Computed values

According to DFT-HSE06, an O atom (bonded to 3 Hf at 2.08 to 2.39 Å; 5.2 Å into the amorphous HfO2 from the SiO2/HfO2 interface nearest the channel's upper face) in a stack of HfO2/SiO2/(110) Si heterostructure (remark: one small model of the interface) has a q_O (IAO, ground state) of -0.82 e. According to DFT-HSE06, an O atom (bonded to 2 Si at 1.63 to 1.66 Å with an angle of 130°; 3.4 Å from the defect's centre; 0.8 Å into the amorphous SiO2 from the interface) at a Si dangling bond (backed by three Si) (charge 0; spin moment 1 μB; 0.9 Å into the Si from the interface) in a stack of model structure 3 for the SiO2-on-Si(001) system (remark: one small model of the interface) has a q_O (IAO, ground state) of -0.89 e.